LAK predicts that O on N's site in a stack of monoclinic HfO2(010) between TiN(001) electrodes with 7.5 more O per nm² (at a depth of 4.4 Å into the electrode from interface 1, bonded to 6 Ti, 9.4×10¹³ cm⁻²) (remark: one site in one model) has a Bader partial charge of O of -1.44 e.
hybrid DFT (HSE06) predicts that interstitial O in a Ti3AlC(001)/m-HfO2(001)/Ti3AlC(001) stack (in the electrode, 4.1 Å from interface 1, 7.5×10¹³ cm⁻²) (remark: one site in one model; run without spin) has a Bader partial charge of O of -1.67 e.
LAK predicts that O on N's site in a stack of amorphous HfO2 and amorphous SiO2 between TiN(001) electrodes with 1.7 more O per nm² (4.2 Å inside the electrode from interface 1 (with the amorphous HfO2), at a site bonded to 6 Ti, 8.6×10¹³ per cm²) (remark: one site in one model) has a Bader partial charge of O of -1.48 e.
hybrid DFT (HSE06) gives O on N's site in a stack of monoclinic ZrO2(010) between TiN(001) electrodes with 5.5 more O per nm² (at interface 1, in the electrode monolayer next to the oxide, with 5 Ti–defect bonds, 9.2×10¹³ cm⁻²) (remark: one site in one model) a Bader partial charge of O of -1.39 e.
DFT (PBEsol) predicts that O_i in an a-Al2O3 stack with TaN(001) electrodes on both sides (in the electrode, 2.9 Å from interface 1, 8.0×10¹³ cm⁻²) (remark: one site in one model; the defect moves or rebonds away from this site) has a Bader partial charge of O of -1.29 e.
hybrid DFT (HSE06) predicts that O interstitial in a TaN(001)-electroded amorphous HfO2 stack with 4.8 extra O atoms per nm² of area (in the electrode, 3.2 Å from interface 1, 8.0×10¹³ cm⁻²) (remark: one site in one model) has a Bader partial charge of O of -1.30 e.
DFT (r2SCAN) gives fluorine-site oxygen in alpha-aluminum fluoride in R-3c, rhombohedral a Q_Bader(O), q = +1 of -0.23 e, a Q_Bader(O), q = 0 of -0.89 e and a Q_Bader(O), q = -1 of -1.66 e.
r2SCAN+rVV10 predicts that an oxygen interstitial defect in cubic ordered In0.75Al0.25As in P-43m, cubic (ordered phase of the alloy) has a Q_Bader(O), q = 0 of -1.45 e.
DFT (r2SCAN) predicts that interstitial O in zinc-blende AlAs in F-43m has a Q_Bader(O), q = 0 of -1.43 e and a Q_Bader(O), q = -2 of -1.79 e.
r2SCAN+rVV10 predicts that a neutral O atom on N's site in clean InN(0001)-2×2 with In adatoms (1.30 nm² cell) (remark: the polar slab has an unscreened field) has a Bader charge of the O atom (in the second atomic layer) of -1.31 e, a Bader charge of the O atom (in the fourth atomic layer) of -1.31 e and a Bader charge of the O atom (in the sixth atomic layer) of -1.31 e.
DFT (PBEsol) gives O on N's site in a stack of amorphous SiO2 between TiN(001) electrodes with 1.7 more O per nm² (at a depth of 4.2 Å into the electrode from interface 2, bonded to 6 Ti, 8.6×10¹³ cm⁻²) (remark: one site in one model) a Bader partial charge of O of -1.40 e.
r2SCAN+rVV10 gives O on Te's site in rhombohedral Sb2Te3 in R-3m (on the 6c site with 3 Sb neighbours at a mean 3.00 Å) a Q_Bader(O), q = 0 of -1.22 e.